DFT results

GGA-PBEsol gives Si2CGe in Pmn21 (shear strain of +3.6% between the [001] and [010] directions) a mean distance to the nearest neighbour of 2.015 Å, a shortest distance from Si to its first shell of neighbours of 1.901 Å and a longest distance from Si to its first shell of neighbours of 1.983 Å.

GGA-PBEsol gives Cu2CdSiSe4 in I-4 (biaxial ε∥ = -1.2%, (001) plane) a strain normal to the (001) plane of 1.580 %.